Computed values

Q: What does r2SCAN+U give for Y3Fe4CmO12 (Pm)?
A: The 4d orbital population per Y atom (occupied states) is 1.2, the barycentre of the filled part of the Y 4d band referenced to the valence band edge E_v is -3.23 eV, the 3d orbital population per Fe atom (occupied states) is 5.7, the barycentre of the filled part of the Fe 3d band referenced to the valence band edge E_v is -5.63 eV, the occupation number n_6d per Cm atom is 1.2 and the centre of the filled Cm 6d band with respect to the valence band maximum is -3.33 eV.

Task: estimate the DFT (r2SCAN) result for WMo2Al8 (C2/m).
Answer: 5d orbital population per W atom (occupied states) 5.5, occupied W 5d band center relative to the Fermi level -2.60 eV, 4d orbital population per Mo atom (occupied states) 5.8, occupied Mo 4d band center relative to the Fermi level -2.05 eV, 3p orbital population per Al atom (occupied states) 2.1 and occupied Al 3p band center relative to the Fermi level -4.05 eV

Task: estimate the DFT (r2SCAN) result for rhombohedral NaCa3OsO6 (No. 167).
Answer: 5d orbital population per Os atom (occupied states) 5.3, barycentre of the filled part of the Os 5d band referenced to the valence band edge E_v -4.39 eV, 2p orbital population per O atom (occupied states) 5.2 and barycentre of the filled part of the O 2p band referenced to the valence band edge E_v -3.23 eV

Q: What does DFT (r2SCAN) give for trigonal NaCeAu2P2 (No. 164)?
A: The 5d orbital population per Ce atom (occupied states) is 2.1, the occupied Ce 5d band center relative to the Fermi level is -3.86 eV, the 4f orbital population per Ce atom (occupied states) is 1.2, the occupied Ce 4f band center relative to the Fermi level is -0.46 eV, the 5d orbital population per Au atom (occupied states) is 9.6 and the occupied Au 5d band center relative to the Fermi level is -5.36 eV.